Calculated properties

At the DFT-PBEsol level, a (11-20)-oriented surface of Co3PdPt (space group No. 160) (5.3 Å thick film) shows a total magnetic moment per atom of 1.24 Bohr magnetons per atom. At the optB86b-vdW+SOC level, the (100) surface of UCuSb2 (space group P4/nmm) (6.4 Å film) shows a total magnetic moment per atom of 0.47 Bohr magnetons per atom. At the DFT-PBEsol level, Al2CoPt6 (space group No. 69) shows a total magnetic moment per atom of 0.20 Bohr magnetons per atom. At the r²SCAN+rVV10 level, the (110) surface of Ba2PoMnO6 (space group Fm-3m) (5.8 Å film) (remark: not the ground state) shows a total magnetic moment per atom of 0.30 Bohr magnetons per atom.